Formula, Space group, Method, Result
Sr2CaPd3Bi4, P-4m2, r²SCAN+rVV10, interband ε2 at 3 eV 11; interband ε2 at 5 eV 6.2
Sr2MnPt3As4, P-4m2, r²SCAN, DOS at the Fermi level 0.28 per eV per atom
Y4MgAl12, Im-3m, r²SCAN, unscreened Drude ħω_p 3.74 eV; lowest plasmon energy 14.30 eV; plasmonic quality factor −ε1/ε2 at 633 nm 0.23; solar absorptivity of the opaque material 33 %; visible light transmission (VLT) through a 10 nm film 14 %; avg. Im ε_inter for λ from 800 to 2500 nm 51
CoSb2O6, P321, r²SCAN+U, me* 0.23 m_e
ZrVMo, Imma, r²SCAN, Zr 4d PDOS per atom integrated over occupied states 3.0; Zr 4d-band center vs. EF (occupied states) -1.36 eV; V 3d PDOS per atom integrated over occupied states 3.8; V 3d-band center vs. EF (occupied states) -1.23 eV; Mo 4d PDOS per atom integrated over occupied states 5.4; Mo 4d-band center vs. EF (occupied states) -1.92 eV
Mg2Zn5Ga3, Ibam, r²SCAN, unscreened Drude ħω_p 6.78 eV; unscreened plasma energy (minimum over polarisation directions) 4.66 eV; lowest plasmon energy 12.83 eV; plasmonic quality factor −ε1/ε2 at 633 nm 0.34; solar absorptivity of the opaque material 27 %; visible light transmission (VLT) through a 10 nm film 12 %
C2H10Ce2F10N2, C2/c, r²SCAN+rVV10, enthalpy of formation -2.00 eV per atom
HfFeIn5, P4/mmm, r²SCAN, Bader volume averaged over Hf sites 17.9 Å^3; Bader volume averaged over Fe sites 14.8 Å^3; Bader volume averaged over In sites 23.4 Å^3
BaCaCuGe3, Fmmm, r²SCAN, color coordinate L* 73; a* value -3; color parameter b* 4; CIELAB chroma C* 5
ScPd6Sb2, C2/m, r²SCAN, incompressibility 139 GPa
CaNiP2O7, P-1, HSE06, calculated VBM–CBM gap 5.50 eV
La2Rh5Cu5, Pmmm, r²SCAN, La 5d PDOS per atom integrated over occupied states 2.2; La 5d-band center vs. EF (occupied states) -2.76 eV; La 4f PDOS per atom integrated over occupied states 0.2; La 4f-band center vs. EF (occupied states) -1.79 eV; Rh 4d PDOS per atom integrated over occupied states 8.4; Rh 4d-band center vs. EF (occupied states) -2.29 eV